Computed values

crystal & symmetry & system & theory & remark & mean atomic volume [Å³/atom] \\
\hline
Li$_3$GdAs$_2$ & P$\bar{3}$m1 & - & r2SCAN & - & 17.8 \\
Sr$_2$Ga$_2$Al$_2$TeS$_7$ & Cm & uniaxial strain ∥ [100]: -1.2% & PBEsol & - & 23.8 \\
Ba2GeI6 & R-3m & - & optB88-vdW & - & 43.9 \\
Zn$_5$CdS$_4$Te$_2$ & Cm & - & PBEsol & - & 22.7 \\
CuAlSn$_2$O$_6$ & R3 & under an applied pressure of 8 GPa & SOGGA & - & 10.4 \\
CaIrCu & Imma & - & PET-OMAD-S (machine-learned potential) & - & 16.6 \\
ScInCaSe$_3$ & Cmcm & - & r2SCAN & - & 27.2 \\
HfSn5Se12 & C2 & - & HSE06 & doubtful: it relaxed to a cell whose proportions differ from the given one's by over 8% & 37.4 \\
Sc6O & P-31m & -1.5% uniaxial strain along [0001] & r²SCAN-L & - & 20.6 \\
ordered Ga$_{0.875}$Al$_{0.125}$ & Fm$\bar{3}$m & - & PET-MAD-S 1.6 (machine-learned potential) & - & 17.3 \\
CaO$_4$ & P2/m & - & r²SCAN+D3(BJ) & - & 12.5 \\
VCu$_2$ & Immm & - & vdW-DF-cx & - & 11.9 \\